Calculated properties

[transition-state theory on rev-vdW-DF2//r2SCAN+rVV10] amorphous SiO2 with 4.1 OH per nm², reaction O-H* + SiCl4 → O-SiCl3* + HCl, 1.45 nm² cell, gas at 10 Pa (remark: not checked against measurements; one patch of a glass that a learned potential made; the slab has a lower form): Arrhenius activation energy for desorption of the gaseous product at 250 °C = 0.24 eV, log10 of the rate coefficient for desorption of the gaseous product in s⁻¹ at 250 °C = 13.0